Calculated properties

1. a-InGaZnO4 (low density, 5.53 g/cc), O atom (neighbours Ga at 1.90 Å (which has 4 O), Ga at 1.94 Å (5 O), Zn at 1.99 Å (4 O), In at 2.24 Å (6 O)), pristine, quenched model 1, 1 eV broadening, energies calibrated against the measured ZnO peak: r²SCAN with a full core hole (remark: such values missed their lab check; a learned potential made the glass) leading-edge position of the O K-edge XAS at σ_abs = 0.25 Mb 532.67 eV, E_centroid (O K-edge XAS, 528–548 eV) 538.84 eV, O K-edge XAS peak position (1st of 2 peaks) 534.2 eV, energy of the 2nd of 2 peaks in the O K-edge XANES 537.5 eV
2. SiOCH model surface of methylated a-SiO2 (2.8 Si-CH3/nm², 1.4 OH/nm²), ethanethiol adsorbed, cell footprint 1.45 nm²: r²SCAN+rVV10 (remark: not checked against measurements; one patch of a glass that a learned potential made; the slab may have a lower form) ΔE_ads for the molecularly adsorbed state (negative = stable) -0.62 eV
3. elemental ruthenium (No. 194), Br_i diffusion, fastest direction, in the (001) plane, at 1 bar Br2, assuming a dilute solution and no compound formation: r²SCAN + harmonic transition-state theory (remark: not checked against measurements; the small cell strains the interstitial, raising its energy; the small cell strains the saddle, raising its energy) log10 permeability in atoms/(m·s) at 100 °C -120.2, log10 permeability in atoms/(m·s) at 400 °C -59.0, log10 permeability in atoms/(m·s) at 800 °C -30.5